formula & space group & case & functional & result & lab value \\
\hline
smithsonite (ZnCO$_{3}$) & - & under an applied pressure of 10 GPa & GGA-PBEsol & ΔV/V -6.556 % & - \\
TaWSe$_{2}$Te$_{2}$ & P$\bar{6}$m2 & - & rev-vdW-DF2 & lattice parameter along the a axis 3.486 Å; lattice parameter c 13.48 Å; mass density 9.104 g/cm^3; mean NN distance 2.673 Å; d$_{min}$(Se–first shell) 2.615 Å; distance from selenium to the furthest atom in its first coordination sphere 2.615 Å & - \\
TiCoGe & P$\bar{6}$2m & under biaxial strain of -1.5% in the (0001) plane & GGA-PBE & net magnetization 0.04 μB per atom & - \\
Pd3Fe & Pm-3m & on the lattice of Ni3Fe & GGA-PBE & density of states N(E) averaged over approximately E$_{F}$ ± 0.2 eV 0.928 states/eV per atom; ⟨v$_{F}$⟩ 3.138 10⁵ m/s; spin polarization ratio near the Fermi energy -52.24 %; maximum local spin moment 2.813 μ_B & unstrained Pd3Fe (phase not stated): ordered moment 3 μB (for Fe) \\